{"compound": "NaRhSe2", "space_group": "P-3m1", "method": "r2SCAN+rVV10", "calculated bandgap [eV]": 0.89}